{"compound": "a bilayer of WSiGeN4 (N-Si-N-W-N-Ge-N from the bottom) midway between AbBcBbA BaAcAaB and AbBcBbA CbBaBbC stacking", "system": "sites lettered from the bottom, anions in capitals", "method": "LDA", "remark": "not checked against measurements", "energy relative to AbBcBbA BaAcAaB stacking [meV per unit cell]": 36.91, "interlayer spacing between the facing atomic planes [Å]": 3.045, "electrostatic potential step (vacuum above minus below) [mV]": -991.3}
{"compound": "bilayer of MoSiGeN4 (N-Ge-N-Mo-N-Si-N from the bottom) on WSi2N4 midway between AbBcBbA BaAcAaB and AbBcBbA CbBaBbC stacking", "system": "stacking sequence read from the bottom up, capital letters denote anions, lattice-matched by strain", "method": "optB86b-vdW", "remark": "not checked against measurements", "energy relative to AbBcBbA BaAcAaB stacking [meV per unit cell]": 30.37, "interlayer spacing between the facing atomic planes [Å]": 3.025, "electrostatic potential step (vacuum above minus below) [mV]": 567.4}